| compound | symmetry | case | functional | remark | result |
|---|---|---|---|---|---|
| the reaction W(CH3)6* → W(CH3)5* + CH3* on Si-terminated tetragonal WSi2(112) precovered with 6.4 Cl per nm² | - | 1.24 nm² cell | RPBE//rev-vdW-DF2 | the surface itself rearranges; an adsorbed state may be short-lived; only a state on top of the layer, and a chemisorbed one may have been missed; the layer has a lower arrangement that the search missed; the layer rearranges into a higher form than its reference, and a lower one may exist; may include a further rebuilding of the surface; no saddle, as the path falls straight to the products; further bonds break past the saddle; the reactant is unbound in this method, so this means little | top of the proposed energy profile, referenced to the adsorbed reactant 0.96 eV |
| Ru | P6₃/mmc, no. 194 | chlorine-fluorine complex with each atom occupying its own ruthenium vacancy in an off-centre position, 96-site supercell | PBEsol on rescaled r2SCAN geometries | not checked against measurements; may include binding to the vacancies beside the guests; the two sharing one site, which wasn't tried, may be lower; only an order of magnitude, with no vibrational entropy | log₁₀ K_pair at 100 °C (dilute-limit equilibrium ratio of pair concentration to the product of isolated-solute concentrations, all per host atom) 19.0; log₁₀ K_pair at 400 °C (dilute-limit equilibrium ratio of pair concentration to the product of isolated-solute concentrations, all per host atom) 10.7 |
| amorphous In-Ga-Zn oxide (In:Ga:Zn = 5:1:6) | - | nearest metal to an H on metal at an O vacancy holding one H (charge -1; with two electrons trapped on metals) | r²SCAN | such values missed their lab check, which had only other elements; a learned potential made the glass; most sites may ionize in a larger cell; some sites include a lasting rearrangement of the glass; most sites are probably less stable than at charge +1 | absolute value of C_Q(¹¹⁵In), averaged over 8 In-occupied sites 250 MHz; smallest absolute ¹¹⁵In quadrupole coupling constant C_Q among 8 sites where the atom is In 126 MHz; upper end of the range of ¹¹⁵In C_Q magnitudes at 8 indium sites 347 MHz; spread (1 s.d.) in the absolute value of the nuclear quadrupole coupling constant C_Q of ¹¹⁵In among 8 sites where the atom is indium 82 MHz |
| hexagonal La2O3 | P-3m1, no. 164 | Cr at the La position (CrLa), total magnetization (μB): 4 for q = -1, 5 for q = -2, metastable minimum for q = -1 | DD-r2SCAN | one charge is never the lowest (negative U); the spin is unsure; the host also self-traps holes; such values missed their lab check | emission bandwidth at 0 K for hole capture by a center of charge -2 0.51 eV |